Calculations on monoclinic Pd2CoGe4 (C2/m) with r2SCAN yield a mean Pd-site bond distance (CN = 9) of 2.686 Å.